Calculated properties

With r2SCAN, we obtain for EuCdSn [P63mc] a Eu-site μ_spin magnitude (incl. SOC) of 6.85 μ_B and a total spin moment M_spin with spin–orbit coupling (SOC) of 6.99 μB per formula unit. With r2SCAN, we obtain for HfRuSi [P-62m] an electric field gradient Vzz at Hf of -6.66 ×10²¹ V/m², a hafnium electric field gradient (EFG) asymmetry parameter of 0.28, an absolute value of the nuclear quadrupole coupling constant of hafnium of 542 MHz, a position of the highest-frequency peak in the hafnium NQR spectrum of 115 MHz, an electric field gradient Vzz at Ru of 3.47 ×10²¹ V/m² and a ruthenium electric field gradient (EFG) asymmetry parameter of 0.19. Calculations on Ba2Au4In2Ga [I4/mmm] with r2SCAN yield a number of electrons in occupied 5p states per In atom of 2.3, a centroid of the occupied In 5p PDOS (EF = 0) of -3.04 eV, a number of electrons in occupied 4s states per Ga atom of 1.3, a centroid of the occupied Ga 4s PDOS (EF = 0) of -6.83 eV, a number of electrons in occupied 4p states per Ga atom of 2.7 and a centroid of the occupied Ga 4p PDOS (EF = 0) of -3.18 eV. Calculations on Ag5ZnGa6 [C2/m] with r2SCAN yield a number of electrons in occupied 4p states per Ga atom of 2.3 and a centroid of the occupied Ga 4p PDOS (EF = 0) of -3.95 eV. With r²SCAN shifted to the HSE06 gap, we obtain for Na2Mn(NH2)4 [P21/c] a photon energy at which the direct absorption coefficient reaches 1 μm⁻¹ of 3.09 eV, a calculated absorption onset energy minus bandgap of 0.15 eV, a photon energy at which the direct absorption coefficient reaches 10 μm⁻¹ of 5.21 eV, a direct-transition absorption coefficient α(589 nm) of 0.00 per μm and an ideal solar cell efficiency η (thickness L = 0.5 μm, direct absorption) of 3.7 %. Calculations on Ni2RuPt [P4/mmm] with r2SCAN yield a ρλ along the worst axis of 11.7 ×10⁻¹⁶ Ω m². With r2SCAN, we obtain for CrRh5 [Cmmm] a K0 of 241 GPa. Calculations on ScZr2 [C2/m] with r2SCAN yield a volume-normalized absorption cross section of a small nanosphere in water (400–700 nm) of 13 μm²/μm³ and a volume-normalized absorption cross section of a small nanosphere in water (700–1350 nm) of 4.7 μm²/μm³. Calculations on La4Sn2Si [C2/m] with r2SCAN yield a saturation magnetisation μ_0M_s of 0.075 T and a Fermi-level spin polarization of 33 %. Calculations on LaIr3Cu2 [P6/mmm] with r2SCAN (remark: metallic, and in good metals electrons carry most of the heat) yield an electronic part of the thermal conductivity at 300 K derived from the electrical resistivity via the W–F law of 17 W m-1 K-1, a bulk modulus divided by modulus of rigidity of 2.44, a longitudinal sound velocity of 4.62 km s⁻¹, a transverse speed of sound of 2.38 km s⁻¹, an average sound speed v_avg of 2.66 km s⁻¹, a Debye temperature of 310 K and a minimum lattice thermal conductivity of 0.80 W m-1 K-1. Calculations on RbCaNbS4 [P21/m] with r²SCAN+rVV10 yield an energy separation ΔE to the next valence band of 0.07 eV. Calculations on ZnCrAsO6 [P42nm] with r²SCAN+U yield a mean Bader charge on zinc atoms of 1.47 e, a mean Bader charge on chromium atoms of 2.20 e, a mean Bader charge on arsenic atoms of 2.90 e and a mean Bader charge on oxygen atoms of -1.09 e. With HSE06, we obtain for ZnAuF6 [R-3] a calculated lowest direct bandgap of 2.39 eV and a calculated fundamental gap including spin–orbit effects of 2.10 eV. Calculations on Ca2Rh2InSn3 [Cm] with r2SCAN yield a K0 of 76 GPa. With HSE06, we obtain for Sb2S3 [P21/c] a calculated lowest direct bandgap of 2.28 eV, a calculated fundamental gap including spin–orbit effects of 2.19 eV and a calculated Eg^dir (with SOC) of 2.24 eV. As measured, Sb2S3 (Pnma) has a smallest direct gap of 1.72 eV (single crystal, optical absorption) and a band gap of 1.7 eV (0 K). Calculations on RbAuH2F8 [C2/m] with r²SCAN+rVV10 yield a mean Bader atomic volume of rubidium of 26.2 Å^3, a mean Bader atomic volume of gold of 11.3 Å^3, a mean Bader atomic volume of hydrogen of 1.1 Å^3 and a mean Bader atomic volume of fluorine of 15.4 Å^3. With r2SCAN, we obtain for Mg3Pd2In4 [C2/m] a ΔEf of -0.35 eV per atom. With r2SCAN, we obtain for Fe2Pd6B [Fm-3m] a K0 of 178 GPa. Calculations on Ba2SrAu [Cmcm] with r2SCAN yield a d ln M/d ln V of -0.30. Calculations on Cd2MnPuO6 [R-3] with HSE06 yield a calculated bandgap energy of 2.43 eV. With r2SCAN, we obtain for K4MnNp3O12 [Im-3m] a separation of the two highest valence bands in the VBM spin channel of 0.00 eV. With r2SCAN, we obtain for CaAg2TiS4 [I-42m] an electric field gradient Vzz at Ag of 0.97 ×10²¹ V/m², a silver electric field gradient (EFG) asymmetry parameter of 0.00, an electric field gradient Vzz at Ca of 3.05 ×10²¹ V/m², a calcium electric field gradient (EFG) asymmetry parameter of 0.00, an absolute value of the nuclear quadrupole coupling constant of calcium of 3.01 MHz and a position of the highest-frequency peak in the calcium NQR spectrum of 0.645 MHz. With r2SCAN, we obtain for Ba3MgZn2 [P4/mmm] a number of electrons in occupied 5p states per Ba atom of 6.0, a centroid of the occupied Ba 5p PDOS (EF = 0) of -14.14 eV, a number of electrons in occupied 3d states per Zn atom of 10 and a centroid of the occupied Zn 3d PDOS (EF = 0) of -7.18 eV. Calculations on La2Ir4As3P [P-4m2] with r2SCAN yield a mean Bader atomic volume of lanthanum of 19.9 Å^3, a mean Bader atomic volume of iridium of 20.0 Å^3, a mean Bader atomic volume of arsenic of 16.2 Å^3 and a mean Bader atomic volume of phosphorus of 14.7 Å^3. With r2SCAN, we obtain for Y12Co6Bi [Im-3] a Co–Co nearest-neighbor distance of 2.16 Å, a closest Y–Co contact distance of 2.69 Å and a closest Y–Bi contact distance of 3.53 Å. Calculations on CuMg2WO6 [P21/c] with r2SCAN yield a ΔEf of -2.25 eV per atom. With r2SCAN, we obtain for Mg2In3Ga4 [P-1] an elastic stiffness C24 of 7.9 GPa, an elastic stiffness C25 of 2.1 GPa, an elastic stiffness C26 of -1.4 GPa, an elastic stiffness C34 of 2.9 GPa, an elastic stiffness C35 of -7.4 GPa and an elastic stiffness C36 of 0.6 GPa. Calculations on LaNiCu11 [C2/m] with r2SCAN yield a number of electrons in occupied 3d states per Cu atom of 9.8 and a centroid of the occupied Cu 3d PDOS (EF = 0) of -3.07 eV. Calculations on Zn2GaV3O11 [P-1] with r²SCAN + SOC yield a SOC-induced valence-band spin splitting of 0.00 meV, a valence-band linear Rashba/Dresselhaus spin-splitting coefficient of 0.00 eV Å, a spin splitting ΔCB of 0.00 meV and a conduction-band spin-splitting coefficient α of 0.00 eV Å. With r²SCAN+U+rVV10, we obtain for K3NaFeCl6 [C2/c] a band-gap shift per unit pressure of -18.3 meV/GPa, a calculated band gap volume deformation potential of 0.44 eV, a calculated volume deformation potential of the minimum direct band gap of 0.38 eV, a d ln M/d ln V of 0.00 and a bulk modulus (K) of 24.0 GPa. Calculations on YbCoH3 [Pm-3m] with r2SCAN yield a magnetization M of 0.00 μB/atom. With r2SCAN, we obtain for SrZn2Al2 [I4/mmm] a mean interband ε″ (800–2500 nm) of 17.